Computed values

InGaZnO4 in a low-density amorphous state at 4.75 g/cm³, In atom (bonded to 5 O; to 6 O without the defect; 2.61 Å from the defect) at interstitial H (charge -1; as a hydroxyl; nearest metals Zn at 2.5 Å, In at 2.6 Å, Zn at 2.6 Å, In at 3.0 Å and Zn at 3.0 Å)
functional: HSE06 on r2SCAN geometries
remark: such values missed their lab check, which had only other elements; a learned potential made the glass; it may ionize in a larger cell; metals trap two of the electrons, and in HSE06 such forms are almost never as stable as charge +1
quadrupole coupling C_Q of ¹¹⁵In: -259 MHz